First-principles data

crystal & space group & method & remark & total magnetic moment per atom [μB/atom] \\
\hline
tetragonal Pd6FeCr & I4mm & LDA & doubtful: the run may have ended in a false, metastable or unconverged electronic or spin state & 0.3 \\
orthorhombic AlTiBi2O6 & Amm2 & GGA-PBE & - & 0.0 \\
tetragonal V3La2Li2O10 & I4/mmm & PBE+U & - & 0.2 \\
orthorhombic Pt2CoFe & Cmmm & GGA-PBEsol & - & 1.4 \\